dissociation of adsorbed H₂ into 2 H adatoms on Mo(110) with PF₃ preadsorbed at 3.6 nm⁻², cell cross-section 1.12 nm^2 by harmonic transition-state theory on optB88-vdW//rev-vdW-DF2 (remark: the same calculation in rev-vdW-DF2 missed its lab check on clean surfaces' barriers) => log10 kb (s⁻¹ per site, unit coverages) at 300 °C 5.3
the product complex of the gas-phase ligand exchange InH2Cl + AlH3 → InH3 + AlH2Cl, singlet by ωB97X-D3(BJ) => d(In–Cl) for the bond broken by the reaction 4.09 Å, Mayer bond order for the indium–chlorine bond that undergoes cleavage in the reaction 0.00, d(Al–H) for the bond broken by the reaction 3.72 Å, Mayer bond order for the aluminum–hydrogen bond that undergoes cleavage in the reaction 0.00, separation of the indium and hydrogen atoms between which the reaction forms a bond 1.70 Å, bond order (Mayer) of the In–H bond formed on going from reactants to products 0.96
a-InZnO (In:Zn = 5:1), O atom (bonded to 3 In and 1 Zn; 3.11 Å from the defect) at an O vacancy with one H 2.8 Å away (charge -1; as H on metal; the missing O was bonded to 3 In; the metals nearest to the vacant site are In at 1.5 Å, In at 1.9 Å, In at 2.3 Å, In at 2.8 Å and In at 3.4 Å) by HSE06 on r2SCAN geometries (remark: such values missed their lab check; a learned potential made the glass; metals trap two of the electrons, and in HSE06 such forms are almost never as stable as charge +1) => ¹⁷O quadrupolar coupling constant C_Q 5.33 MHz
B1 MgO, Co-on-Mg substitution, spin magnetic moments of 0 and 1 μB in charge states +1 and 0, respectively, metastable in charge state 0 by HSE06 + one-dimensional multiphonon theory (remark: the spin is unsure; a lower electronic state was found; a real capture probably passes through an excited state; from an extrapolated curve; other routes probably dominate; such values missed their lab check badly, and real capture can be far faster) => electron capture cross-section σn at 300 K via direct multiphonon emission, defect charge q = +1 before capture 9.9e-23 cm², electron capture cross-section σn at 150 K via direct multiphonon emission, defect charge q = +1 before capture 7.6e-23 cm², electron capture cross-section σn at 450 K via direct multiphonon emission, defect charge q = +1 before capture 3.2e-22 cm², direct multiphonon rate coefficient for electron capture at T = 300 K into the defect with initial charge q = +1 1.9e-15 cm³/s, local Arrhenius activation energy of the electron-capture cross-section σn at about 300 K, trap charge +1 before capture 0.05 eV
aqueous oxidation of the Si-H bond of Si-H at a corner of a ten-atom cage cut from silicon and capped with H, as on a (111) face (a cluster model of silicon) by peracetic acid with HF, one-step oxidation mechanism, with 3 additional explicit waters, etchant as a preformed complex at 1 M by PBE0-D3(BJ)/SMD//B3LYP-D4 (remark: this method missed its lab check; the change with temperature is unreliable; another saddle is lower in this method) => log10 of the reaction rate per bond in 1/s from the Eyring equation at 80 °C with the preassociated etchant complex at 1 M -5.5
antimonselite (Sb₂Se₃), Ta-on-Sb substitution, 4c Wyckoff site, 5 Se neighbors, mean distance 2.84 Å by r2SCAN+rVV10 (remark: this charge state isn't settled) => Q_Bader(Ta), q = +2 1.85 e, Q_Bader(Ta), q = +1 1.82 e, Q_Bader(Ta), q = -2 1.81 e
reactant complex of the gas-phase protolysis Ni(Me-amd)2 + HCOOH → Ni(Me-amd)(HCOO) + HMe-amd, singlet; HMe-amd: N,N'-dimethylacetamidine, Me-amd: N,N'-dimethylacetamidinate by ωB97X-D3(BJ) => separation of the hydrogen and nitrogen atoms between which the reaction forms a bond 1.69 Å, bond order (Mayer) of the H–N bond formed on going from reactants to products 0.08
amorphous In-Ga-Zn oxide (In:Ga:Zn = 10:1:1), Zn atom (bonded to 5 O; to 4 O without the defect; 2.46 Å from the defect) at interstitial H (charge -1; as a hydroxyl; nearest metals Zn at 2.5 Å, In at 2.6 Å, In at 2.8 Å, In at 2.9 Å and In at 3.3 Å) by r2SCAN (remark: such values missed their lab check; a learned potential made the glass; it may ionize in a larger cell; metals trap two of the electrons, and in HSE06 such forms are almost never as stable as charge +1) => nuclear quadrupole coupling constant C_Q of ⁶⁷Zn -24.0 MHz, quadrupolar asymmetry parameter ηQ 0.59
β-Si3N4 in P63/m, C on Si's site next to Ti on Si's site, net spin 0 μB at charge 0 and 1 μB at charge -1, in a metastable form at charge -1 by HSE06 (remark: such energies were too low in their lab check) => vertical emission energy for radiative electron capture at charge state 0 1.50 eV, E_abs for electron photoemission to the conduction band from q = -1 (vertical) 3.03 eV, vertical optical emission energy, defect to valence band, charge -1 before capture 2.74 eV, vertical hole photoionization energy of the defect in charge state 0 4.26 eV
RuSi in Pm3̄m, No. 221, Ti-on-Ru substitution by optB86b-vdW on r2SCAN geometries (remark: not checked against measurements) => solution energy of Ti relative to bulk Ti and bulk Ru 1.13 eV
Si(100)-(2×1):H surface (initially one H per dimer atom) with HF added at a coverage of 5.1 nm⁻², recoil ejection of H from the surface, H recoil perpendicular to and away from the surface, outermost site, 1 H–Si surface bond, cell area 1.18 nm², 0 K by HSE06 on r2SCAN geometries (remark: the same calculation in r2SCAN missed its lab check on differences between elements' cohesive energies) => E_removal (neutral H to infinite separation, unrelaxed) 3.83 eV
the reaction SiBr2I* → SiBrI* + Br* on Sc/Si-terminated ScSi(010) (axes c < a < b) by rev-vdW-DF2 (remark: this method missed its lab check; further bonds break past the saddle) => reaction barrier measured from the adsorbed reactant 0.05 eV